Simulation summary

| crystal | space group | case | measured | theory | remark | result |
|---|---|---|---|---|---|---|
| Ca3Ge8La | P-4m2, No. 115 | (100) in-plane biaxial strain of +0.5% | - | PBE | - | density of states within about 0.4 eV of the Fermi level 0.344 states/eV per atom; energy relative to the unstrained cell 0.298 meV/atom; mean in-plane stress, positive in tension 0.403 GPa |
| ordered Cd0.5Hg0.5Se | R3m, No. 160 | biaxially strained by -3% in the (0001) plane, cell otherwise fixed | - | LDA | - | energy relative to the unstrained cell 22.89 meV/atom; mean in-plane stress, positive in tension -4.632 GPa |
| Ba2O6SbTa | Fm-3m, No. 225 | - | - | LDA | - | Poisson's ratio (Hill average) 0.319; longitudinal speed of sound in a polycrystal 5.611 km/s; transverse speed of sound in a polycrystal 2.894 km/s; elastic Debye temperature 392.6 K; hole mass (harmonic mean over directions) 0.308 m_e |
| CuIr | P-6m2, No. 187 | - | - | LDA | - | formation energy 0.1 eV/atom |
| O9Pb3TiZr2 | Pm, No. 6 | (010) in-plane biaxial strain of -1.6% | - | PBEsol | - | calculated band gap 2.5 eV |
| HfTaAlC | P-3m1 | - | - | SCAN | doubtful: it includes the strain energy of another functional's geometry | formation energy -0.7 eV/atom |
| SrCaRu2O6 | I-42m | - | - | SevenNet-0 (machine-learned potential) | without LO-TO splitting | highest zone-center phonon 552 cm-1 |
| cubic diamond (C) | - | (001) in-plane biaxial strain of -3% | unstrained C (diamond, Fd-3m): band gap = 5.4 eV (0 K) | GW (G0W0 from PBE) | - | calculated band gap 5.2 eV |
| BrCsGeI2 | Pmmm, No. 47 | (001) in-plane biaxial strain of -1% | - | r²SCAN | - | hole mass (harmonic mean over directions) 0.300 m_e; energy relative to the unstrained cell 1.162 meV/atom; mean in-plane stress, positive in tension -0.457 GPa |
| N3RuZr2 | P-3m1, No. 164 | - | - | PET-OMat-S (machine-learned potential) | without LO-TO splitting | highest zone-center phonon 533 cm-1 |
| ordered In0.5Al0.5P0.5As0.5 | Pmm2, No. 25 | sheared by +3% between the [100] and [001] axes | - | PBEsol+D3(BJ) | - | calculated band gap 0.9 eV |
| NbMoO5 | Amm2 | -2.25% biaxial strain in the (001) plane, other dimensions held | - | PBEsol | - | mean distance to the nearest neighbour 1.862 Å; shortest distance from Nb to its first shell of neighbours 1.793 Å; longest distance from Nb to its first shell of neighbours 1.976 Å |
| Hf4AlN3 | P63/mmc | - | - | PET-OMAD-S (machine-learned potential) | - | elastic constant C44 132.2 GPa; Poisson's ratio (Hill average) 0.246; longitudinal speed of sound in a polycrystal 5.282 km/s; transverse speed of sound in a polycrystal 3.065 km/s; elastic Debye temperature 426.2 K |
| Bi2FeO6Sc | R3, No. 146 | -1.2% [0001] uniaxial strain | - | PBEsol | - | lattice constant a 5.656 Å; lattice constant c 13.90 Å; density 7.952 g/cm³; mean distance to the nearest neighbour 2.061 Å; shortest distance from Bi to its first shell of neighbours 2.292 Å; longest distance from Bi to its first shell of neighbours 2.476 Å |
| BaO9Sr2Ti3 | P-3m1, No. 164 | - | - | HSE06 | - | calculated band gap 3.3 eV |
| Nb2MnB2 | P4/mbm | - | - | MACE-MPA-0 (machine-learned potential) | - | volume 11 Å³/atom |
| LuO3Y | P3m1, No. 156 | (0001) in-plane biaxial strain of -1% | - | PET-OMat-S (machine-learned potential) | - | volume 13 Å³/atom |
| Al5As6Ga | Pmm2, No. 25 | (001) in-plane biaxial strain of +3% | - | PBE | - | electron effective mass 0.08 m_e |
| AsBrV | - | two-dimensional crystal | - | PBEsol | - | magnetic moment 0.3 μB/atom |
| tetragonal BiBrO | - | (001) in-plane biaxial strain of +1.6% | - | PBE+D3(BJ) | - | static dielectric constant 58 |
| Si3V | Pm-3n, No. 223 | with the lattice vectors of VGe3 | - | r²SCAN | - | density of states within about 0.2 eV of the Fermi level 0.441 states/eV per atom; spin polarisation near the Fermi level -47.08 %; largest spin moment on one atom 1.590 μB |
| AlInO3 | R32, No. 155 | uniaxial ε_[0001] = +2.25%, ε_⊥ = 0 | - | PBEsol | without LO-TO splitting | highest zone-center phonon 650 cm-1 |
| GaInO3 | R3c, No. 161 | - | - | MACE-MPA-0+D3(BJ) (machine-learned potential) | - | lowest optical phonon at the zone centre (negative if imaginary) 130.4 cm⁻¹ |
| Al2PbTe4 | I422, No. 97 | - | - | SCAN | - | volume 32 Å³/atom |